Compound & Space group & Case & Method & Remark & Result \\
\hline
BiNi2FeO6 & R3 & - & r²SCAN+U and HSE06 & - & square of the largest thickness-shear coupling factor k 3.0 %; highest e$_{31}$,f under substrate clamping 0.69 C/m²; max. energy harvesting FoM 3.6 GPa \\
Bi$_{2}$Ni$_{2}$HfMg & I$\bar{4}$2d, tetragonal & CB electrons & r²SCAN + spin-orbit coupling & The undoped crystal's own electrons and holes change the coefficient by 10 μV/K or more up to 10¹⁸ per cm³ at 300 K, up to 10²⁰ at 600 K and up to 10²⁰ at 900 K, and the second set's often at heavier doping and lower temperature too. Those values, of which some even have their sign reversed, hang on the gap, and on giving electrons and holes the same relaxation time. HSE06 gives these bands a gap of 0.26 eV & (S²σ/τ)_max at room temperature 23 ×10¹⁰ W/(m K² s); (S²σ/τ)_max at T = 600 K 55 ×10¹⁰ W/(m K² s); (S²σ/τ)_max at T = 900 K 79 ×10¹⁰ W/(m K² s) \\
Sc$_{2}$SrO$_{4}$ & Fd$\bar{3}$m, cubic & CB electrons & r²SCAN + spin-orbit coupling & - & (S²σ/τ)_max at room temperature 7.9 ×10¹⁰ W/(m K² s); (S²σ/τ)_max at T = 600 K 22 ×10¹⁰ W/(m K² s); (S²σ/τ)_max at T = 900 K 38 ×10¹⁰ W/(m K² s) \\
Co$_{5}$SbO$_{8}$ & C2/c, monoclinic & - & r²SCAN+U & - & rms atomic displacement of cobalt per Cartesian direction at 298 K 0.072 angstrom; rms atomic displacement of antimony per Cartesian direction at 298 K 0.059 angstrom; rms atomic displacement of oxygen per Cartesian direction at 298 K 0.075 angstrom \\
CdGeN$_{2}$ & I$\bar{4}$2d, tetragonal & evaluated at temperature T = 600 K & r2SCAN & - & frequency at which the normalised accumulated lattice thermal conductivity for 100 nm crystallites reaches 50% 73 1/cm; frequency at which the normalised accumulated lattice thermal conductivity for 100 nm crystallites reaches 90% 213 1/cm \\
Sr$_{3}$InB$_{3}$O$_{9}$ & R$\bar{3}$, rhombohedral & - & r2SCAN & - & phonon free energy at 50 K 87 meV/atom; phonon free energy at 100 K 85 meV/atom; phonon free energy at 200 K 76 meV/atom; phonon free energy at 298 K 59 meV/atom; phonon free energy at 600 K -23 meV/atom; phonon free energy at 1000 K -185 meV/atom \\
WMnLa$_{3}$O$_{6}$S$_{3}$ & P6$_{3}$/m, hexagonal & - & r2SCAN & has imaginary modes; without LO-TO splitting & top zone-centre optical mode 769 1/cm \\
Fe$_{2}$Cs$_{3}$Br$_{9}$ & P6$_{3}$/mmc, hexagonal & evaluated at temperature T = 300 K & r²SCAN+U+rVV10 & - & frequency at which the normalised accumulated lattice thermal conductivity for 100 nm crystallites reaches 50% 25 1/cm; frequency at which the normalised accumulated lattice thermal conductivity for 100 nm crystallites reaches 90% 58 1/cm \\